Computed values

SnSi11 (space group Pm), neutral Si vacancy (site 8 of 11), 24 atoms per supercell
functional: HSEsol
remark: doubtful
net spin moment of the cell: 0.249 μB
largest spin moment on one atom: 0.031 μB

Cs4Sb2O5 (space group Cm), neutral O vacancy (3-fold site), 44-atom cell
functional: TM
calculated widest gap near the Fermi level: 1.502 eV
calculated gap between filled and empty levels: 1.502 eV

Y3Rh2NiIn3 (space group P-62m)
functional: DFT (PBEsol)
remark: without LO-TO splitting
top optical phonon: 204 cm-1

Pt3TeS4Se (space group R3)
functional: rMS-RPBEl
calculated smallest direct gap: 0.816 eV

MgPt8 (space group I4/mmm)
functional: DFT (PBEsol)
remark: without LO-TO splitting
top optical phonon: 303 cm-1

BaTa2O6(11-20) surface (space group P-31m), 5.3 Å slab
functional: HSE06 hybrid DFT
calculated band gap: 5.88 eV
experiment: bulk BaTa2O6 (orthorhombic): band gap 4.1 eV

Mg2PdAu8 (space group C2/m)
functional: DFT (PBEsol)
density of states within about 0.4 eV of the Fermi level: 0.280 states/eV per atom

D022 TaAl3 (space group I4/mmm), Li replacing Al (site 1 of 2), 1 in every 27 substituted
functional: DFT (PBEsol)
substitution energy: 0.71 eV

Zr3AlN (space group Cmcm), Pb replacing Zr (14-fold site), x_Pb = 8.33%
functional: SG4
density of states within about 0.4 eV of the Fermi level: 0.567 states/eV per atom

Bi3InS6 (space group Cmc21), F substituting for S (site 1 of 4), 1 in 24
functional: r2SCAN meta-GGA
lattice constant a: 11.06 Å
lattice constant b: 13.84 Å
lattice constant c: 6.700 Å
mean distance from the doped site to its nearest neighbour: 2.041 Å
change in volume per atom: 0.039 %

NbRh(101) surface (space group P4/mmm), 11.4 Å slab
functional: HSE06 hybrid DFT
calculated band gap: 0.00 eV
experiment: bulk NbRh (L1_0, P4/mmm): band gap 0 eV (a metal, no gap)

Sr2BaBN3 (space group P4/mmm)
functional: HSE06 hybrid DFT
calculated band gap: 0.85 eV

Ni2HfGe2(100) surface (space group P4/nmm), 3.8 Å slab
functional: r2SCAN meta-GGA
work function: 4.50 eV

MoRu5 (space group P-6m2), W replacing Mo, x_W = 25%
functional: HSEsol
density of states within about 0.4 eV of the Fermi level: 0.684 states/eV per atom

LaScPt2Zn (space group I-4m2)
functional: rev-vdW-DF2
density of states within about 0.2 eV of the Fermi level: 0.732 states/eV per atom

Y3Se2(10-11) surface (space group R-3c), 5.7 Å slab
functional: r2SCAN meta-GGA
density of states within about 0.2 eV of the Fermi level: 0.860 states/eV per atom